## Rb4SrU3O12 (Im-3m)
r²SCAN with spin–orbit coupling results
valence-band spin splitting Δv: 0.00 meV
valence-band spin-splitting strength αv: 0.00 eV Å
CB spin splitting: 0.00 meV
linear spin-splitting coefficient of the conduction band: 0.00 eV Å

## strontium tellurite (SrTeO3) (P21/c, #14)
r²SCAN with spin–orbit coupling results
valence-band spin splitting Δv: 0.00 meV
valence-band spin-splitting strength αv: 0.00 eV Å
CB spin splitting: 0.00 meV
linear spin-splitting coefficient of the conduction band: 0.00 eV Å

## C2H12F6N6Zr (P-1, #2)
r²SCAN with spin–orbit coupling results
valence-band spin splitting Δv: 0.00 meV
valence-band spin-splitting strength αv: 0.00 eV Å
CB spin splitting: 0.00 meV
linear spin-splitting coefficient of the conduction band: 0.00 eV Å

## InSnF3 (P21/m, #11)
r²SCAN with spin–orbit coupling results
valence-band spin splitting Δv: 0.00 meV
valence-band spin-splitting strength αv: 0.00 eV Å
CB spin splitting: 0.00 meV
linear spin-splitting coefficient of the conduction band: 0.00 eV Å

## NiC8H12S4 (P-1, #2)
r²SCAN with spin–orbit coupling results
valence-band spin splitting Δv: 0.00 meV
valence-band spin-splitting strength αv: 0.00 eV Å
CB spin splitting: 0.00 meV
linear spin-splitting coefficient of the conduction band: 0.00 eV Å

## PbIn2I8 (C2/m, #12)
r²SCAN with spin–orbit coupling results
valence-band spin splitting Δv: 0.00 meV
valence-band spin-splitting strength αv: 0.00 eV Å
CB spin splitting: 0.00 meV
linear spin-splitting coefficient of the conduction band: 0.00 eV Å

## BaZnSbF7 (P21/c)
r²SCAN with spin–orbit coupling results
valence-band spin splitting Δv: 0.00 meV
valence-band spin-splitting strength αv: 0.00 eV Å
CB spin splitting: 0.00 meV
linear spin-splitting coefficient of the conduction band: 0.00 eV Å

## NaCa2YBr8 (P2/m, #10)
r²SCAN with spin–orbit coupling results
valence-band spin splitting Δv: 0.00 meV
valence-band spin-splitting strength αv: 0.00 eV Å
CB spin splitting: 0.00 meV
linear spin-splitting coefficient of the conduction band: 0.00 eV Å

## Tl2UO2Cl4 (C2/m, #12)
r²SCAN with spin–orbit coupling results
valence-band spin splitting Δv: 0.00 meV
valence-band spin-splitting strength αv: 0.00 eV Å
CB spin splitting: 0.00 meV
linear spin-splitting coefficient of the conduction band: 0.00 eV Å

## gallium(III) phosphate (GaPO4) (Cc, #9)
r²SCAN with spin–orbit coupling results
valence-band spin splitting Δv: 5 meV
CB spin splitting: 0.00 meV

## Th2N2S (P-3m1, #164)
r²SCAN with spin–orbit coupling results
valence-band spin splitting Δv: 0.00 meV
valence-band spin-splitting strength αv: 0.00 eV Å
CB spin splitting: 0.00 meV
linear spin-splitting coefficient of the conduction band: 0.00 eV Å

## Cs3KI4 (Cmmm)
r²SCAN with spin–orbit coupling results
valence-band spin splitting Δv: 0.00 meV
valence-band spin-splitting strength αv: 0.00 eV Å
CB spin splitting: 0.00 meV
linear spin-splitting coefficient of the conduction band: 0.00 eV Å

## C5H4Br2S4 (P21/c, #14)
r²SCAN with spin–orbit coupling results
valence-band spin splitting Δv: 0.00 meV
valence-band spin-splitting strength αv: 0.00 eV Å
CB spin splitting: 0.00 meV
linear spin-splitting coefficient of the conduction band: 0.00 eV Å

## C14S4F8 (P21/c, #14)
r²SCAN with spin–orbit coupling results
valence-band spin splitting Δv: 0.00 meV
valence-band spin-splitting strength αv: 0.00 eV Å
CB spin splitting: 0.00 meV
linear spin-splitting coefficient of the conduction band: 0.00 eV Å

## carbon dioxide (CO2) (R-3c, #167)
r²SCAN with spin–orbit coupling results
valence-band spin splitting Δv: 0.00 meV
valence-band spin-splitting strength αv: 0.00 eV Å
CB spin splitting: 0.00 meV
linear spin-splitting coefficient of the conduction band: 0.00 eV Å

## LaZn2PN4 (I-42m, #121)
r²SCAN with spin–orbit coupling results
valence-band spin splitting Δv: 0.00 meV
CB spin splitting: 0.00 meV